First-principles data

h-BN (space group P6₃/mmc, No. 194), Al–C complex (AlB–CB), at the measured lattice, charge 0, spin 1/2, about C1 symmetry, nucleus: B with 3 N at 1.41 to 1.49 Å, 2.58 Å from the atom with the most spin by r²SCAN on HSE06 geometries (remark: in a test radical the isotropic part was over 25% off the all-electron value) => ¹¹B isotropic HFCC 5.95 MHz, dipolar hyperfine coupling T of ¹¹B (A∥ = a_iso + 2T) 2.62 MHz